Computed values

| formula | case | method | new Si–Cl bond length in the product [Å] |
|---|---|---|---|
| mono-Cl-terminated Si(100)-(2×1) (one Cl bonded to each dimer atom) | etch step Cl(g) → Cl (on the site's own Si), with the surface's P-Si and Si-Cl parted, and Si-Cl formed (the first reaction of Cl• near the Si-Si dimer bond of (*Si)2(*SiCl)SiCl; doped with P; P in place of a subsurface Si, two bonds from the site), 1.18 nm² slab cell | r²SCAN+rVV10 | 2.06 |